## a free-standing (112) film of 7 cation layers cut from tetragonal (P42/nmc) Hf0.5Zr0.5O2, indexed on a 3.6 × 3.6 × 5.2 Å cell, Hf and Zr in alternate planes, bare
HSE06 on r2SCAN+rVV10 geometries results
remark: not checked against measurements; the film left that phase as it relaxed, and what it became depends on the search
surface excess energy per unit area relative to the parent crystal, averaged over both sides: 1.479 J/m2
E_rel (reference: bulk monoclinic P21/c): 608.3 meV per cation
abs(E_vac(top face) − E_vac(bottom face)): 0.01 eV